First-principles data

| Compound | Symmetry | Method | Result |
|---|---|---|---|
| hexagonal CuTaS2 | #186 | r2SCAN | modulus of elasticity in shear 67 GPa; Young's modulus (Y) 172 GPa |
| hexagonal Mo3B2S9 | #189 | r2SCAN+rVV10 | volume 18 Å3/atom |